Computed values

AgAl5Te8 (P-42m), conduction-band electrons
functional: HSE06 + spin-orbit coupling
Seebeck coefficient at 900 K (doping 1e+18 per cm³): -679 μV/K
Seebeck coefficient at 900 K (doping 1e+19 per cm³): -481 μV/K
Seebeck coefficient at 900 K (doping 1e+20 per cm³): -289 μV/K
Seebeck coefficient at 900 K (doping 1e+21 per cm³): -125 μV/K

BiLaS3 (P2_1/m), p-type carriers
functional: r²SCAN + spin-orbit coupling
remark: The undoped crystal's own electrons and holes change the coefficient by 10 μV/K or more up to 10¹⁸ per cm³ at 900 K, and the second set's often at heavier doping and lower temperature too. Those values hang on the gap, and on giving electrons and holes the same relaxation time. r2SCAN usually makes a gap too narrow. HSE06 gives these bands a gap of 1.32 eV
Seebeck coefficient at 900 K (doping 1e+18 per cm³): 479 μV/K
Seebeck coefficient at 900 K (doping 1e+19 per cm³): 496 μV/K
Seebeck coefficient at 900 K (doping 1e+20 per cm³): 300 μV/K
Seebeck coefficient at 900 K (doping 1e+21 per cm³): 107 μV/K

Na2SnGe2O6(OH)2 (P-1), electrons
functional: r²SCAN + spin-orbit coupling
Seebeck coefficient at 900 K (doping 1e+18 per cm³): -524 μV/K
Seebeck coefficient at 900 K (doping 1e+19 per cm³): -327 μV/K
Seebeck coefficient at 900 K (doping 1e+20 per cm³): -146 μV/K

Al2Se4Zn (Fd-3m), p-type carriers
functional: r²SCAN + spin-orbit coupling
Seebeck coefficient at 900 K (doping 1e+18 per cm³): 764 μV/K
Seebeck coefficient at 900 K (doping 1e+19 per cm³): 565 μV/K
Seebeck coefficient at 900 K (doping 1e+20 per cm³): 367 μV/K
Seebeck coefficient at 900 K (doping 1e+21 per cm³): 169 μV/K

ordered Mg0.5Hg0.5O (C2/c), p-type carriers
functional: r²SCAN + spin-orbit coupling
Seebeck coefficient at 900 K (doping 1e+18 per cm³): 776 μV/K
Seebeck coefficient at 900 K (doping 1e+19 per cm³): 578 μV/K
Seebeck coefficient at 900 K (doping 1e+20 per cm³): 381 μV/K
Seebeck coefficient at 900 K (doping 1e+21 per cm³): 193 μV/K

beta-AgMgSb (P4/nmm), conduction-band electrons
functional: HSE06 + spin-orbit coupling
Seebeck coefficient at 900 K (doping 1e+18 per cm³): 15 μV/K
Seebeck coefficient at 900 K (doping 1e+19 per cm³): 15 μV/K
Seebeck coefficient at 900 K (doping 1e+20 per cm³): 13 μV/K
Seebeck coefficient at 900 K (doping 1e+21 per cm³): -21 μV/K

ordered Mg0.75Zn0.25S (P-43m), conduction-band electrons
functional: r²SCAN + spin-orbit coupling
Seebeck coefficient at 900 K (doping 1e+18 per cm³): -472 μV/K
Seebeck coefficient at 900 K (doping 1e+19 per cm³): -278 μV/K
Seebeck coefficient at 900 K (doping 1e+20 per cm³): -118 μV/K

Ag2Se3Si (Cmc2_1), p-type carriers
functional: r²SCAN + spin-orbit coupling
remark: The undoped crystal's own electrons and holes change the coefficient by 10 μV/K or more up to 10¹⁸ per cm³ at 900 K, and the second set's often at heavier doping and lower temperature too. Those values hang on the gap, and on giving electrons and holes the same relaxation time. r2SCAN usually makes a gap too narrow. HSE06 gives these bands a gap of 1.47 eV
Seebeck coefficient at 900 K (doping 1e+18 per cm³): 579 μV/K
Seebeck coefficient at 900 K (doping 1e+19 per cm³): 459 μV/K
Seebeck coefficient at 900 K (doping 1e+20 per cm³): 268 μV/K
Seebeck coefficient at 900 K (doping 1e+21 per cm³): 119 μV/K

B1 IRb, conduction-band electrons
functional: r²SCAN + spin-orbit coupling
Seebeck coefficient at 900 K (doping 1e+18 per cm³): -500 μV/K
Seebeck coefficient at 900 K (doping 1e+19 per cm³): -305 μV/K
Seebeck coefficient at 900 K (doping 1e+20 per cm³): -132 μV/K

MgHg2Te3 (Cmc21), holes
functional: r²SCAN + spin-orbit coupling
remark: The undoped crystal's own electrons and holes change the coefficient by 10 μV/K or more up to 10¹⁸ per cm³ at 600 K and up to 10¹⁹ at 900 K, and the second set's often at heavier doping and lower temperature too. Those values, of which some even have their sign reversed, hang on the gap, and on giving electrons and holes the same relaxation time. r2SCAN usually makes a gap too narrow. HSE06 gives these bands a gap of 0.83 eV
Seebeck coefficient at 900 K (doping 1e+18 per cm³): -20 μV/K
Seebeck coefficient at 900 K (doping 1e+19 per cm³): 404 μV/K
Seebeck coefficient at 900 K (doping 1e+20 per cm³): 238 μV/K
Seebeck coefficient at 900 K (doping 1e+21 per cm³): 83 μV/K

Ca3O6W (R-3), conduction-band electrons
functional: r²SCAN + spin-orbit coupling
Seebeck coefficient at 900 K (doping 1e+18 per cm³): -775 μV/K
Seebeck coefficient at 900 K (doping 1e+19 per cm³): -576 μV/K
Seebeck coefficient at 900 K (doping 1e+20 per cm³): -378 μV/K
Seebeck coefficient at 900 K (doping 1e+21 per cm³): -180 μV/K

CuAu-ordered AlCuS2, p-type carriers
functional: HSE06 + spin-orbit coupling
Seebeck coefficient at 900 K (doping 1e+18 per cm³): 759 μV/K
Seebeck coefficient at 900 K (doping 1e+19 per cm³): 561 μV/K
Seebeck coefficient at 900 K (doping 1e+20 per cm³): 365 μV/K
Seebeck coefficient at 900 K (doping 1e+21 per cm³): 193 μV/K